First-principles data

compound, symmetry, case, method, remark, result
Mo2SeTe3, C2/m, -, vdW-DF-C09, -, average volume per atom 24 Å^3/atom
SrCuF4, I4/mcm, -, HLE17, -, maximum local spin moment 0.688 μ_B
Pt5Cu6Zn, Immm, -, PET-OMat-S (machine-learned potential), without LO-TO splitting, highest-frequency Γ mode without LO–TO splitting 221 1/cm
monoclinic Cu2 Ge1 Ni1 O5, No. 12, -, PET-OMat-S (machine-learned potential), -, B0 107 GPa
rhombohedral Mo2 O6 Ti1 V1, No. 146, "Nb substituting for Ti, 1-in-4 replacement", r2SCAN, "doubtful: the cells may differ in a second way, such as a distortion that only some of them made, so their differences needn't come from the stated change", energy of substitution 1.2 eV
BaAl2Po4, I422, -, HSE06, -, computed energy gap 1.6 eV
tetragonal Rb(001) slab, No. 139, 16.0-Å-thick slab, HSE06, doubtful, density of electronic states g(E) within roughly 0.2 eV on either side of the Fermi level 0.967 states/eV per atom
cubic Ge1 Mg2 O4, No. 227, "P substituting for O, 1-in-32 replacement", BLYP, -, total spin moment per cell 0.999 μ_B; maximum local spin moment 0.360 μ_B
tetragonal Mo2 Ta1 V1 W4, No. 115, "Zr substituting for Ta, 1-in-4 replacement", r2SCAN, -, energy of substitution 0.8 eV
trigonal As1 C1 Nb1 Zr1, No. 164, "neutral As vacancy, supercell size: 32 atoms", r2SCAN, -, mean radial shift ⟨Δr⟩ of the defect's first neighbours (negative if inward) 0.026 Å; maximum change in position of a host atom 0.070 Å
SrCoNiP2, I-4m2, -, MACE-MPA-0 (machine-learned potential), -, c44 29.66 GPa; Voigt-Reuss-Hill Poisson ratio ν_VRH 0.302; longitudinal wave speed cL in a polycrystal 4.663 km/s; transverse acoustic velocity vT in polycrystalline form 2.485 km/s; θD from the mean sound velocity 321.8 K
tetragonal Ca1 Cu2 Zn2, No. 139, -, SevenNet-0 (machine-learned potential), -, lowest zone-centre optic mode frequency (negative when imaginary) 42.98 1/cm